DFT results

Compound & Symmetry & Functional & Remark & Result \\
\hline
KGaGeSeS3 & P1 & r²SCAN & - & directionally averaged hole effective mass (harmonic mean) 1.943 m₀; largest normal-mode wavenumber at the simulation cell's Brillouin-zone center 387.4 cm-1; ΔH$_{mix}$ relative to KGaGeS$_{4}$ (I$\bar{4}$) and KGaGeSe$_{4}$ (I$\bar{4}$) 2.851 meV per atom \\
Al3 As1 Sb2 & P6$_{3}$mc, No. 186 & GGA-PBEsol & - & directionally averaged hole effective mass (harmonic mean) 0.214 m₀; arithmetic mean of the Voigt and Reuss shear moduli 30.45 GPa; Young's modulus (Voigt–Reuss–Hill average) 77.74 GPa; elastic constant C$_{11}$ 102.1 GPa; elastic constant C$_{12}$ 39.21 GPa \\
As4 Be1 Si2 Zn1 & I$\bar{4}$2m, No. 121 & GGA-PBEsol & - & directionally averaged hole effective mass (harmonic mean) 0.182 m₀; arithmetic mean of the Voigt and Reuss shear moduli 51.13 GPa; Young's modulus (Voigt–Reuss–Hill average) 126.3 GPa; elastic constant C$_{11}$ 128.0 GPa; elastic constant C$_{12}$ 55.31 GPa \\
Ag2 Cd1 Ge1 Te4 & I$\bar{4}$, No. 82 & r²SCAN & - & directionally averaged hole effective mass (harmonic mean) 0.132 m₀ \\
As1 Ba1 In1 & P3m1, No. 156 & AK13 & - & directionally averaged hole effective mass (harmonic mean) 0.365 m₀ \\
As4 Mg1 Sn2 Zn1 & Pc, No. 7 & PBEsol+U & doubtful: the gap is so narrow that the bands may be inverted & directionally averaged hole effective mass (harmonic mean) 0.086 m₀ \\
NaAgGe2H6 & Pm & r²SCAN & - & directionally averaged hole effective mass (harmonic mean) 0.975 m₀ \\
Al2 Ga1 N3 & I$\bar{4}$m2, No. 119 & GGA-PBEsol & - & directionally averaged hole effective mass (harmonic mean) 0.601 m₀ \\
Ca1 Mg1 Se2 & Cmcm, No. 63 & GGA-PBEsol & doubtful & directionally averaged hole effective mass (harmonic mean) 0.370 m₀ \\
Br1 Mg1 Sb1 Te2 & C2/m, No. 12 & DFT-LDA & - & directionally averaged hole effective mass (harmonic mean) 0.410 m₀ \\
Al1 Ga1 In2 Sb4 & Amm2, No. 38 & TASK & - & directionally averaged hole effective mass (harmonic mean) 0.095 m₀ \\
half-Heusler VCoSn & - & DFT-LDA & doubtful & directionally averaged hole effective mass (harmonic mean) 1.497 m₀ \\
Cu1 In1 Se3 Zr1 & P2$_{1}$/m, No. 11 & SCAN+rVV10 & - & directionally averaged hole effective mass (harmonic mean) 0.403 m₀ \\
Cs1 Rb1 S1 & F$\bar{4}$3m, No. 216 & HSE & doubtful & directionally averaged hole effective mass (harmonic mean) 2.314 m₀ \\
Ca2 K1 O5 Ta1 & Immm, No. 71 & GGA-PBEsol & doubtful & directionally averaged hole effective mass (harmonic mean) 1.929 m₀ \\
La1 O8 V2 Y1 & I$\bar{4}$m2, No. 119 & TM & doubtful & directionally averaged hole effective mass (harmonic mean) 4.088 m₀ \\
S1 Sb2 Zn1 & R3m, No. 160 & optB88-vdW & - & directionally averaged hole effective mass (harmonic mean) 0.134 m₀ \\
Ca2 Mg1 S3 & Immm, No. 71 & r²SCAN & - & directionally averaged hole effective mass (harmonic mean) 0.542 m₀ \\
Ac1 Cu1 F6 & C2/m, No. 12 & SCAN+rVV10 & doubtful & directionally averaged hole effective mass (harmonic mean) 2.543 m₀ \\
Hf1 Pt1 S6 Zr1 & P3m1, No. 156 & mBEEF & - & directionally averaged hole effective mass (harmonic mean) 1.356 m₀ \\
Be2Zn3SSe4 & R3m & LDA+U & - & directionally averaged hole effective mass (harmonic mean) 0.398 m₀ \\
Ag2Sc2SSe3 & C2 & HISS & doubtful & directionally averaged hole effective mass (harmonic mean) 1.492 m₀ \\
Cd2Zn2SSe3 & Amm2 & r²SCAN & - & directionally averaged hole effective mass (harmonic mean) 0.287 m₀ \\
CaPdH6 & R-3m & revTPSS & - & directionally averaged hole effective mass (harmonic mean) 0.356 m₀ \\